First-principles data

| Crystal | Space group | Theory | ρ<sub>calc</sub> [g cm⁻³] | Average nearest-neighbour interatomic distance [angstrom] | a [angstrom] | c-axis length [angstrom] | Average distance from the Mg site to its 3 nearest neighbors [angstrom] |
|---|---|---|---|---|---|---|---|
| sodium magnesium arsenide (NaMgAs) | P-6m2 | r2SCAN meta-GGA | 2.623 | 2.833 | 4.384 | 4.649 | 2.531 |